| Compound | Symmetry | System | Method | DOS near EF (about ±0.4 eV) [states/eV per atom] |
|---|---|---|---|---|
| cubic InMo₆As | Pm3̄, no. 200 | - | GGA-PBE | 0.545 |
| bcc Ba | - | - | LDA | 1.341 |
| rhombohedral AuSbTe₂ | R3m, no. 160 | - | PBE+D3(BJ) | 0.586 |
| trigonal Ge₄Si₃C | P3m1, no. 156 | Sn-for-Ge substitution (SnGe) (site 3 of 4), 1 in 16 | LDA | 0.109 |